Calculated properties

Q: What does r2SCAN+rVV10//rev-vdW-DF2 give for the loss of one H atom from adsorbed CH$_{2}$NC to the Ru(0001) surface, leaving CHNC* and H* (remark: the same calculation in rev-vdW-DF2 missed its lab check)?
A: The activation energy from the adsorbed reactant is 0.31 eV.

Task: estimate the LC-ωPBE-D3(BJ)/SMD//B3LYP-D4 with no outer waters result for the aqueous conversion of [Ag(C2H8N2)(H2O)2]⁺ (roughly tetrahedral, singlet, ligand bound by 2 amine N) to [Ag(C2H8N2)(H2O)]⁺ (trigonal planar, singlet, ligand bound by 2 amine N) (balanced by liquid water; ligand, in any protonation state: ethylenediamine) (remark: not checked against measurements).
Answer: standard Gibbs free energy change at 25 °C -10.1 kJ mol⁻¹

Q: What does r²SCAN give for an In atom (with a share of the trapped electrons; neighbours O at 2.10, 2.17, 2.20 and 2.47 Å; nearest metal In at 2.86 Å; 2.66 Å from the defect) at interstitial H (charge -1; as a hydroxyl; nearest metals Ga at 2.4 Å, Ga at 2.5 Å, In at 2.7 Å, Ga at 2.8 Å and In at 3.0 Å) in amorphous ternary oxide containing indium and gallium in a mole ratio of 3 to 1 (remark: a learned potential made the glass; it may ionize in a larger cell; metals trap two of the electrons, and in HSE06 such forms are almost never as stable as charge +1; includes a lasting rearrangement of the glass)?
A: The increase in s-electron count within the atomic sphere relative to the same atom without the defect is 0.16.

Task: estimate the r2SCAN+rVV10 result for Ba-substituted m-phase ZrO$_{2}$ (P21/c) with a Ba cation fraction of 6.25% and a compensating O-vacancy fraction of 3.12% (unstressed, disorder represented by a single Zr$_{30}$Ba$_{2}$O$_{62}$ quasirandom cell).
Answer: mean static dielectric constant at fixed strain 20.4, minimum principal value of the static relative permittivity tensor at fixed strain 16.9, intermediate principal static κ at fixed strain 22.0 and highest principal static relative permittivity at constant strain 22.2